DFT results

crystal  space group  system  functional  remark  result  lab value
Zn₃SnS₄  P4/mmm  -  HSE  -  wavenumber of the lowest-lying optical phonon at the Brillouin zone centre (negative if imaginary) -121.3 cm-1  -
Na₂ScBO₄  I4̄  -  AM05  -  electron effective mass m* 0.56 m_e  -
BaPbSe₃  C2/m  -  PET-MAD-S 1.6 (machine-learned potential)  -  volume per atom 34.1 Å³/atom  -
Ga₂N  I4₁/amd  -  HSE  -  wavenumber of the lowest-lying optical phonon at the Brillouin zone centre (negative if imaginary) -256.1 cm-1  -
Rb3Br2Cl  Cmcm  -  GGA-PBEsol  -  wavenumber of the lowest-lying optical phonon at the Brillouin zone centre (negative if imaginary) 45.81 cm-1; average ε∞ 2.533; isotropically averaged refractive index n(λ → ∞) 1.591  -
Ca₂SiO₄ (C2S)  Pbam  -  r²SCAN  -  mass per unit volume 3.700 g cm⁻³; mean nearest-neighbor separation 1.945 Å; unit cell dimension a 5.606 Å; unit cell dimension b 9.155 Å; c-axis lattice parameter 3.012 Å; average distance from the Si site to its 6 nearest neighbors 1.873 Å  Ca2SiO4 (phase not stated): density = 3.28 g/cm³ (293 K)
SrPbCdO₂Cl₂  Cm  -  r²SCAN  -  ΔHf -1.93 eV atom⁻¹  -
RbIrS₂  R3m  -  PET-OMAD-S (machine-learned potential)  -  volume per atom 20.7 Å³/atom  -
Ra2ZnF6  P-3m1  -  DD-PBE0  -  calculated direct band gap 10.19 eV  -
MgTaCu₂  P4/mmm  -  GGA-PBEsol  -  bulk modulus K 120 GPa  -
Y2Cu2GeSn  P-6m2  -  r²SCAN  -  wavenumber of the lowest-lying optical phonon at the Brillouin zone centre (negative if imaginary) -63.36 cm-1  -
AgPd  P4/nmm  4 + 4 superlattice  EAM (force field)  -  volume per atom 15.9 Å³/atom  -
Sc3Se2SF3  R32  -  PET-MAD-S 1.6+D3(BJ) (machine-learned potential)  -  wavenumber of the lowest-lying optical phonon at the Brillouin zone centre (negative if imaginary) 80.17 cm-1  -
C11b FeAl₂  -  -  PET-OMAD-S (machine-learned potential)  -  bulk modulus K 147 GPa  -
full-Heusler MnCo₂Ge  -  -1.5% isotropic strain within the (001) plane  GGA-PBEsol  -  wavenumber of the lowest-lying optical phonon at the Brillouin zone centre (negative if imaginary) 221.7 cm-1  -
LaInO₃ (lanthanum indate)  R3̄c  -  GGA-PBEsol  -  ΔHf -2.57 eV atom⁻¹  -
KRbS  P6₃/mmc  -  HSE  -  volume per atom 31.7 Å³/atom  -
Nb5Ag  Cmmm  +3% uniaxial strain along [100], other dimensions held  GGA-PBEsol  -  mean density of states in a window of roughly ±0.2 eV centred on EF 0.968 states/eV per atom; E(ε) − E(0) 11.39 meV atom⁻¹; uniaxial normal stress (compression negative) 6.689 GPa  -
K₃RbBeAs₂  R3m  -  r2SCAN+D3(BJ)  without LO-TO splitting  top zone-centre optical mode 797 cm-1  -
ordered Hf₀.₅Zr₀.₅Ag₅  I4/mmm  -  PET-OMAD-S (machine-learned potential)  -  Hill-averaged shear modulus GH 36.88 GPa; VRH Young's modulus 99.36 GPa; highest phonon frequency at q = 0 for the cell used in the calculation 208.1 cm-1; alloy formation enthalpy from the P4/mmm parent compounds ZrAg₅ and HfAg₅ 0.029 meV atom⁻¹; polycrystalline Poisson's ratio ν (Hill average) 0.347; isotropic aggregate VP 3.828 km/s  -
AgPt  P4/nmm  -  vdW-DF-cx  -  mean density of states in a window of roughly ±0.2 eV centred on EF 0.867 states/eV per atom; mean Fermi speed 4.072 10⁵ m/s  -
SiSSe  Ima2  -  r2SCAN+D3(BJ)  -  mass per unit volume 2.924 g cm⁻³; mean nearest-neighbor separation 2.182 Å; unit cell dimension a 5.659 Å; unit cell dimension b 9.810 Å; c-axis lattice parameter 5.693 Å; minimum Si–neighbor distance d_min 2.137 Å  SiSSe (phase not stated): density = 2.63 g/cm³ (orthorhombic, shock-synthesised)
TlGa₄AlSb₆  P3m1  -  DFT-LDA  -  elastic modulus C44 25.45 GPa; polycrystalline Poisson's ratio ν (Hill average) 0.274; isotropic aggregate VP 3.896 km/s; polycrystalline shear wave velocity 2.175 km/s; elastic-constant Debye temperature TD 234.2 K  -
In4AlSbP4  Imm2  -  BEEF-vdW  -  ΔHf -0.23 eV atom⁻¹  -
Ba₂TlVO₆  Fm3̄m  -  r²SCAN  -  ΔHf -2.45 eV atom⁻¹  -
LuScAl₄S₈  C2/m  -  GGA-PBEsol  -  ΔHf -1.29 eV atom⁻¹  -
SrPd₂SiAs  I4mm  -  GGA-PBEsol  -  room-temperature resistivity 25.7 μΩ-cm  -
InGa5AlSb7  R3m  -  HSE  -  calculated bandgap energy 0.63 eV  -
Mn₂GaGe  I4mm  -  AM05  doubtful: the result may owe much to the strain of another method's geometry  net magnetic moment μ 1.38 μB/atom  -
Mg₃Zn₃S₂Se₄  Cm  +1% uniaxial strain parallel to [010]  HSE  -  longest Se bond length in the first coordination shell 2.592 Å; strain averaged over the two transverse directions -0.318 %  -
Mg₂Ge₂PSb₃  C2  -  r²SCAN  -  orientationally averaged effective hole mass (harmonic average) 0.168 m_e; highest phonon frequency at q = 0 for the cell used in the calculation 349.6 cm-1  -
MgSn₄Se₅  R3̄m  -  HSE  -  calculated bandgap energy 0.00 eV  -